| Formula | Case | Functional | Remark | Harmonic O-H stretch wavenumber [cm-1] | O-H bond length [Å] | Bader charge of H [e] |
|---|---|---|---|---|---|---|
| H at an interstitial site in amorphous In-Sn-Zn oxide (In:Sn:Zn = 4:1:1 at. ratio) | charge state q = +1, hydroxyl with r(O–Zn) = 2.12 Å, r(O–In) = 2.17, 2.26 Å and r(H···O) = 2.57 Å to the next O | r2SCAN | a learned potential made the glass; this method's wavenumbers just missed their lab check | 3699 | 0.968 | 0.57 |